Calculated properties

crystal; symmetry; system; theory; shortest Nb–Nb distance [Å]; closest Nb···Rh contact [Å]; shortest Rh–Rh distance [Å]
Rh; Fm-3m, #225; Nb randomly substituted for Rh, 12.0 per 100 lattice sites; DFT (PBEsol); 2.73; 2.56; 2.61